DFT results

| compound | case | functional | remark | result |
|---|---|---|---|---|
| (0001) surface of 4H-SiC with every top-layer Si atom terminated by a single OH | O atom (bonded to O of the surface; accepting 2 H bonds from O) of adsorbed atomic O, coverage 1.02 per nm² | r2SCAN ΔSCF on r2SCAN+rVV10 geometries | an idealized termination; at best metastable, as a reacted form is lower; less sure, as electrons probably drifted into a level that the hole pulls down | binding energy Eb of the oxygen 1s level with respect to the vacuum level of the surface without adsorbates (calibrated to one measured line) 536.27 eV |
| clean m-HfO2(001) | surface O atom (bonded to 3 Hf; 2.5 Å below the adsorbate-free surface's top heavy atom) beside reacted H2O (split into OH (on Hf) and H (on O)), coverage 0.95 per nm² | HSE06 ΔSCF on r2SCAN+rVV10 geometries | its lab check passed, but had no case like this; the surface is metastable, as it has a lower form; other products may be lower | binding energy Eb of the oxygen 1s level with respect to the vacuum level of the surface without adsorbates (calibrated to one measured line) 535.74 eV; O 1s core-level shift with respect to the substrate line -0.31 eV |
| amorphous Al2O3 with 7.2 F per nm² | surface O atom (bonded to 2 Al; 2.3 Å below the adsorbate-free surface's top heavy atom) beside reacted InMe3 (split into C2H6In (on F) and CH3 (on Al)), coverage 0.90 per nm² | HSE06 ΔSCF on r2SCAN+rVV10 geometries | its lab check passed, but had no case like this; one small patch, and a learned potential made the glass; the surface is metastable, as it has a lower form; other products may be lower | binding energy Eb of the oxygen 1s level with respect to the vacuum level of the surface without adsorbates (calibrated to one measured line) 536.02 eV; O 1s core-level shift with respect to the substrate line -1.70 eV |
| a-SiO2 with CH3 bonded to surface Si at 4.1 groups/nm² | O atom (in a molecule with no bond to the surface; bonded to H and C; donating an H bond to O) of intact adsorbed hexafluoroacetylacetone (enol), coverage 0.69 per nm² | HSE06 ΔSCF on r2SCAN+rVV10 geometries | its lab check passed, but had no case like this; one small patch, and a learned potential made the glass; at best metastable, as a reacted form is lower | binding energy Eb of the oxygen 1s level with respect to the vacuum level of the surface without adsorbates (calibrated to one measured line) 539.10 eV; O 1s core-level shift with respect to the substrate line 1.83 eV |